Task: estimate the PET-OMat-S (machine-learned potential) result for tetragonal GaAl$_{6}$BN$_{8}$ in P-4m2 (+1% (001) biaxial strain).
Answer: elastic strain energy 1.955 meV/atom and average in-plane stress (tensile positive) 3.052 GPa